Computed values

HSE06@PBE run on Li4Zn4Sb3P (P-43m) finished: theoretical band-gap energy = 1.1 eV